Q: What does HSE06 on r²SCAN+rVV10 geometries give for an α-In2Se3-type monolayer of AlInSe3 (Se-Al-Se-In-Se from the bottom) (relaxed from a polar start, fourfold metal below and sixfold above) (remark: not checked against measurements; another form is lower than the polar one)?
A: The out-of-plane polarization P_2D (positive upward) is -13.86 pC/m and the electrostatic potential step ΔV (upper minus lower vacuum) is -1.566 V.

Q: What does HSE06 on r²SCAN+rVV10 geometries give for an α-In$_2$Se$_3$-type monolayer of GaInTe$_3$ (Te-Ga-Te-In-Te from the bottom) (relaxed from a polar start, fourfold metal below and sixfold above) (remark: not checked against measurements)?
A: The out-of-plane polarization P_2D (positive upward) is -9.15 pC/m and the electrostatic potential step ΔV (upper minus lower vacuum) is -1.033 V.